Computed values

At the DFT-PBEsol level, Br_O (site 2 of 3) in Al4CO4 in Cmc2_1, No. 36 (1/16 substitution) shows a total spin magnetic moment of the cell of 0.969 μB and a maximum local spin moment of 0.083 μB. According to DFT-PBEsol, Fe substituting for Ru in RuIr3Co3 in P63/m (1 in 4) (remark: doubtful) has a total spin magnetic moment of the cell of 16.95 μB. According to vdW-DF, neutral F_i in ordered K0.4Li0.6Br in C2/m, No. 12 (30 atoms/cell) has a total spin magnetic moment of the cell of 1 μB and a maximum local spin moment of 0.413 μB. According to LDA+U, In_V in O6UV2 in P-31m, No. 162 (1/6 substitution) has a total spin magnetic moment of the cell of 10 μB and a maximum local spin moment of 1.018 μB. According to vdW-DF2, neutral V_Br in BrPZn2 in P-4m2, No. 115 (32 atoms/cell) (remark: doubtful: a missing or small moment may come from starting with too little spin, or none) has a total spin magnetic moment of the cell of 0.000 μB and a maximum local spin moment of 0.000 μB. According to vdW-DF2, Ag substituting for Ga in ZnGa2O4 in I41/amd (1 in 8) (remark: doubtful: the moment doesn't fit the electron count, so bands are partly filled on this k-mesh) has a total spin magnetic moment of the cell of 1.874 μB and a maximum local spin moment of 0.662 μB. According to DFT-PBEsol, Ni_Ge in chalcopyrite GeMgP2 (1/8 substitution) (remark: doubtful) has a total spin magnetic moment of the cell of 0.182 μB and a maximum local spin moment of 0.049 μB. At the r2SCAN+rVV10 level, Fe substituting for Ga (next to 1 In, 1 S and 2 Se) in a sheet of InGa3Se3S (1 in 12) shows a total spin magnetic moment of the cell of 3 μB and a maximum local spin moment of 3.039 μB. According to DFT (r2SCAN), Ti_In in wolframite-type InO4V in P2/c, No. 13 (1/4 substitution) has a total spin magnetic moment of the cell of 1 μB and a maximum local spin moment of 0.686 μB. At the r2SCAN+rVV10 level, O substituting for F (2-fold site) in Rb2CrF5 in P4/mmm (1 in 20) shows a total spin magnetic moment of the cell of 1 μB and a maximum local spin moment of 2.518 μB. At the LDA+U level, Sn substituting for Bi in a sheet of NiBi2F8 (1 in 6) (remark: not the ground state) shows a total spin magnetic moment of the cell of 7 μB and a maximum local spin moment of 1.794 μB. According to DFT (LDA), Bi_Mg (site 1 of 3) in CdMg3S6Zn2 in Cm, No. 8 (1/9 substitution) has a total spin magnetic moment of the cell of 0.999 μB and a maximum local spin moment of 0.303 μB. According to rVV10, Ag_Si (site 1 of 2) in Se2Si in P2_1/c, No. 14 (x_Ag = 6.25%) has a total spin magnetic moment of the cell of 1 μB and a maximum local spin moment of 0.160 μB. At the optB88-vdW level, Ca_Ag in AgCNO in P2_1/m, No. 11 (1/8 substitution) shows a total spin magnetic moment of the cell of 1 μB and a maximum local spin moment of 0.361 μB. At the DFT (r2SCAN) level, Fe_Al in alpha-Al2O3 in R-3c, No. 167 (1/16 substitution) (remark: doubtful: two programs disagree under PBEsol) shows a total spin magnetic moment of the cell of 5 μB and a maximum local spin moment of 4.124 μB. At the mBEEF level, Cd_V in MgO5V2 in Cmcm, No. 63 (x_Cd = 25%) (remark: doubtful: the moment doesn't fit the electron count, so bands are partly filled on this k-mesh) shows a total spin magnetic moment of the cell of 1.392 μB and a maximum local spin moment of 0.756 μB. According to TM, Bi_Si in chalcopyrite-type P2SiZn (1/8 substitution) (remark: doubtful) has a total spin magnetic moment of the cell of 0.106 μB and a maximum local spin moment of 0.009 μB. According to DFT (r2SCAN), neutral V_K in I3K2Na in Immm, No. 71 (30 atoms/cell) has a total spin magnetic moment of the cell of 0.916 μB and a maximum local spin moment of 0.109 μB. At the r2SCAN+rVV10 level, As_Ag in 3R-AgAlO2 (1/7 substitution) shows a total spin magnetic moment of the cell of 2 μB. According to r2SCAN+rVV10, Mn_Si in Mg2O4Si in Cmc2_1, No. 36 (1/6 substitution) has a total spin magnetic moment of the cell of 3 μB and a maximum local spin moment of 2.573 μB. According to DFT (r2SCAN), Ge substituting for O (site 1 of 2) in Ta2VO6 in P42/mnm (1 in 24) (remark: not the ground state) has a total spin magnetic moment of the cell of 12 μB and a maximum local spin moment of 2.295 μB. According to MS-PBEl, P_O (4-fold site) in AuO2Sr in C2/m, No. 12 (1/12 substitution) has a total spin magnetic moment of the cell of 1 μB and a maximum local spin moment of 0.295 μB. According to DFT (LDA), Ir substituting for Co in Ca2CoNiN2 in Pmmm (1 in 4) (remark: doubtful) has a total spin magnetic moment of the cell of 0.541 μB. According to mBEEF, S substituting for O in CaCu3O4 in Cmmm (25% S) (remark: doubtful: the moment doesn't fit the electron count, so bands are partly filled on this k-mesh) has a total spin magnetic moment of the cell of 0.639 μB and a maximum local spin moment of 0.398 μB. According to LDA+U, a neutral V interstitial in KVS2O8 in C2/m (36-atom cell) has a total spin magnetic moment of the cell of 11 μB and a maximum local spin moment of 2.761 μB. According to DFT-PBEsol, As_O (3-fold site) in orthorhombic InLaO3 (1/24 substitution) has a total spin magnetic moment of the cell of 1 μB and a maximum local spin moment of 0.385 μB. At the MS1 level, neutral V_K in K2S4SrZn2 in C2/m, No. 12 (27 atoms/cell) (remark: doubtful) shows a total spin magnetic moment of the cell of 0.332 μB and a maximum local spin moment of 0.034 μB. At the TASK level, Cd_In in ordered In0.5Ga0.5Se in Pmma, No. 51 (1/8 substitution) (remark: doubtful: the moment doesn't fit the electron count, so bands are partly filled on this k-mesh) shows a total spin magnetic moment of the cell of 0.778 μB and a maximum local spin moment of 0.081 μB. According to DFT (r2SCAN), Cr_Zn in zincite (OZn) (1/24 substitution) (remark: doubtful: the moment doesn't fit the electron count, so bands are partly filled on this k-mesh) has a total spin magnetic moment of the cell of 3.664 μB and a maximum local spin moment of 2.939 μB. At the r2SCAN+D3(BJ)-ATM level, Ta substituting for Al in chalcopyrite AgAlSe2 in I-42d (1 in 8) shows a total spin magnetic moment of the cell of 2 μB and a maximum local spin moment of 1.170 μB. At the DFT (r2SCAN) level, a neutral Mg vacancy in KLiMgO2 in C2/m (30-atom cell) shows a total spin magnetic moment of the cell of 2 μB and a maximum local spin moment of 0.653 μB. At the vdW-DF2 level, Sb_Se in H2ILiSe in Pmma, No. 51 (1/8 substitution) shows a total spin magnetic moment of the cell of 1 μB and a maximum local spin moment of 0.319 μB.